Calculated properties

wurtzite gallium(III) nitride, complex of a substitutional Li impurity at the Ga site and a substitutional Ca impurity at the Ga site, charge -2, spin 1/2, about Cs symmetry, nucleus: Ga with 4 N at 1.92 to 1.96 Å, 4.65 Å from the atom with the most spin, mean of 2 alike by PBEsol on HSE06 geometries (remark: the isotropic part lacks core polarization) => isotropic hf interaction constant a of ⁶⁹Ga 1.05 MHz, ⁶⁹Ga anisotropic hyperfine parameter b (A∥ = a + 2b) 1.90 MHz